Calculated properties

crystal, symmetry, case, functional, EA [eV]
Cs3BrI2, Cmmm, "(100) surface, 12.6 Å film", PBE+D3(BJ), 1.4
arsenic(III) selenide (As2Se3), "P21/c, #14", "isolated sheet, 2L", HSE06@PBE, 3.7